As on Si's site next to Pt on Si's site in diamond cubic Si (Fd-3m) (in its lowest form at each charge) was studied in HSE (remark: the spin is unsure; it may have changed its form), where its ε(0/-1) − E_VBM for the lowest-energy orientation under [110] uniaxial stress at -1% strain equals 0.917 eV.